ReMoTe4, two-dimensional (2D) nanosheet by LDA => WF 4.62 eV
TaS2, two-dimensional (2D) nanosheet by PBE => WF 5.92 eV